[r²SCAN] LuHg2 in P6/mmm, hexagonal: net magnetization = 0.0 μ_B/atom